First-principles data

CH3CHCH adsorbed on (10-11)-oriented ε-TaN terminated by nitrogen atoms by rev-vdW-DF2 (remark: this method missed its lab check) => formation energy relative to CH4(g) and H2(g) 1.18 eV
bare Cu(111), reaction HfCp(OMe)3 → Hf(C5H5)(OMe)2* + OMe* (HfCp(OMe)3 = (cyclopentadienyl)trimethoxohafnium), 0.88 nm² cell by r²SCAN+rVV10 (remark: crowded by its periodic images) => Bader charge of the reacting Cu atom at the transition state 0.21 e, Bader charge of the reacting Hf atom at the transition state 2.31 e, Bader charge of the reacting O atom at the transition state -1.18 e
polar o-Hf0.5Zr0.5O2 with 3.12% of the cations replaced by Mg and 1.56% of the O sites left vacant as compensation, (001) film at +2% biaxial strain, one quasi-random Zr16Hf15MgO63 cell, single domain, axis 1 the long one and 3 along the polarization as counted from fluorite by DFT-PBEsol (remark: not checked against measurements) => C11 250 GPa, C22 347 GPa, C33 340 GPa, C23 106 GPa, C13 74 GPa, C12 77 GPa
C (space group Fd-3m), intrinsic stacking fault (ISF) on (111), under 2% tensile biaxial strain in the plane, repeated every 47 Å by TASK on r²SCAN geometries (remark: not checked against measurements; a shift away from the gap comes only from the repetition) => calculated narrowing of the energy gap Eg 0.013 eV, valence band maximum relative to that of the perfect crystal 0.043 eV, conduction-band-edge shift with respect to the defect-free crystal, ΔE_CBM 0.030 eV
c-In2O3, complex of the In vacancy and a Mg-for-In substitution, charge 0, spin 1, on the In site with 6 O at a mean 2.18 Å and the In site with 6 O at a mean 2.19 Å, about C1 symmetry, nucleus: In with 5 O at 2.08 to 2.18 Å, 3.62 Å from the atom with the most spin by DD-PBE0 on HSE06 geometries (remark: the isotropic part lacks core polarization) => ¹¹⁵In isotropic hyperfine constant -8.27 MHz, anisotropic ¹¹⁵In hyperfine interaction constant b (A∥ = a + 2b) 0.78 MHz
β-Si3N4(0001) with 6.0 NH2 and 6.0 NH per nm², band of the antisymmetric N-H stretch of NH2 bonded to Hf and Si (mixed with the N-H stretch of weakly hydrogen-bonded NH bonded to two Si; one mode per cell) at the reacting site after the step N-H* + Hf(NMe2)4 → N-Hf(NMe2)3* + HNMe2, 1.5 nm² cell by DFT-PBEsol (remark: not checked against measurements; the product may have lower forms) => out-of-plane IR intensity per cell 1.6 km/mol
3C-SiC (space group F-43m), interstitial Cr, in the growth that favours it most, with chemical potentials relative to the elements of -0.01 eV for Cr by r²SCAN with HSE06 band edges (remark: a lower state may be missing; an unsure finite-size correction; not checked against measurements) => formation energy at the VBM for charge state +3 2.90 eV
non-defect O atom near the interface of a-InGaZn4O7 with an a-Al2O3 overlayer, 0.2 Å into the amorphous Al2O3 from interface 1, total charge +1, reaction: O-H → H on another O, sought towards the channel's middle by DFT-r2SCAN (remark: one path at one site in one model; the reactants have a lower arrangement; not checked against measurements) => forward reaction barrier 0.87 eV, reaction energy -0.38 eV
the Σ31 (7-32)[11-2] symmetric tilt grain boundary in CsCl-type RuAl by DFT-PBEsol (remark: not checked against measurements) => work of separation (W_sep) 4.07 J/m2
an isolated pair of neutral Sn and W atoms, lowest electronic state found, spin-unrestricted by scalar-relativistic MP2 (remark: unlike r2SCAN's) => net number of unpaired spins at a separation of 1.2 Å 0.00, net number of unpaired spins at a separation of 1.6 Å 2, net number of unpaired spins at a separation of 2.2 Å 2
zinc-blende GaSb (space group F-43m), Ru-for-Ga substitution by DD-RSH-CAM => shortest Ru–Sb bond length, q = -2 2.50 Å, off-center distance of the Ru dopant, charge state -2 0.25 Å
monoclinic (P21/c) HfO2 with Al on 6.25% of the cation sites and F on 3.12% of the anion sites, stress-free, one quasi-random Hf30Al2O62F2 cell by DFT-HSE06 (remark: not checked against measurements) => calculated energy band gap (counting any defect levels) 5.75 eV
gas-phase negative ion formation via e⁻ + MoOF2 → MoF2⁻ + O by PBE0-D3(BJ)//ωB97X-D3(BJ) (remark: not checked against measurements; a ground state's spin is unsure) => thermochemical threshold at 0 K 5.17 eV
tetragonal (P42/nmc) Hf0.5Zr0.5O2 with Al on 6.25% of the cation sites and Ta on 6.25% of the cation sites, stress-free, one quasi-random Hf14Zr14Al2Ta2O64 cell by r²SCAN+rVV10 (remark: the tetragonal cell is distorted, and is tetragonal only on average) => average transverse effective charge Z*T of Al 3.25 e, average transverse effective charge Z*T of Hf 5.23 e, average transverse effective charge Z*T of Zr 5.31 e, average transverse effective charge Z*T of Ta 6.15 e, average transverse effective charge Z*T of O -2.60 e
otherwise H-terminated GaN(0001) with one Al atom substituted at the nearest equivalent top-layer site not bonded to the reaction site, reaction CH3* + H* → CH4(g) (recombinative desorption) at two neighbouring top atoms (Ga-CH3 and Ga-H), H on three top atoms in four, 1.05 nm² cell by transition-state theory on rev-vdW-DF2//r²SCAN+rVV10 (remark: r2SCAN+rVV10 missed its lab check on barriers) => log10 k (k in s⁻¹) at 700 °C 1.2, log10 k (k in s⁻¹) at 900 °C 3.2, log10 k (k in s⁻¹) at 1100 °C 4.7
extra Rh atom in organosilicate low-k glass (SiCOH) with one methyl group bonded to each Si, Fermi level at mid-gap by PBEsol on r²SCAN geometries (remark: not checked against measurements; the glass is a bond-switching model) => charge state with the lowest formation energy 0.00 e